DFT results

a substrate-free ZrO₂ film 6 cation layers thick, cut parallel to the (010) plane of the monoclinic P21/c crystal (HCl adsorbed on both faces, 2 per 27 Å² on each) was studied in PBEsol on r2SCAN+rVV10 geometries (remark: not checked against measurements), where its surface energy (mean of both faces, relative to the crystal and free HCl at 0 K) equals -0.20 J/m2, its energy relative to the bulk monoclinic (P21/c) phase and free HCl at 0 K equals -55.3 meV per cation and its energy change from the bare film (per HCl taken up, negative if favorable) equals -1.279 eV.
an unsupported (112) nanosheet comprising 8 cationic layers of t-HfO₂ (P42/nmc) (indexing cell: 3.6 × 3.6 × 5.2 Å, surface substitution: O → 2 Cl, count on each face: 1 per 36 Å² cell) was studied in LDA on r2SCAN+rVV10 geometries (remark: not checked against measurements; it may have no barrier to the lower form; only metastable), where its surface energy (mean of both faces, relative to the crystal and free HCl and H2O at 0 K) equals 0.70 J/m2, its energy relative to the bulk monoclinic (P21/c) phase and free HCl and H2O at 0 K equals 313.4 meV per cation, its energy change from the bare film (per O replaced by 2 Cl, taking up HCl and giving off H2O, negative if favorable) equals -2.751 eV and its magnitude of the difference between its faces' vacuum levels equals 0.00 eV.
Within LDA on r2SCAN+rVV10 geometries, a free-standing (010) film of 4 cation layers cut from antipolar orthorhombic (Pbca) Hf0.5Zr0.5O2 (indexed on a 10.0 × 5.2 × 5.1 Å cell, Hf and Zr in alternate planes, bare) (remark: not checked against measurements) is found to have a surface energy (mean of both faces) of 1.87 J/m2, an energy relative to the bulk monoclinic (P21/c) phase of 767.7 meV per cation, an energy of the crystal that it was cut from relative to the bulk monoclinic (P21/c) phase of 26.8 meV per cation and a magnitude of the difference between its faces' vacuum levels of 0.00 eV.